DFT results

When the (001) surface of orthorhombic lead(II) zirconate (top layer Pb2O2, then O, from the bulk band edges) is calculated with hybrid DFT (HSE06), the electron affinity is 1.67 eV. We ran r2SCAN with HSE06 band edges on Mg_Al in Al7N8Y (Cm, No. 8) (site at 0.1 0 0.67, multiplicity 2, Wyckoff letter a) (remark: further charges may be stable) and found that its unpaired electrons (charge 0) is 1 and its unpaired electrons (charge -1) is 0.00.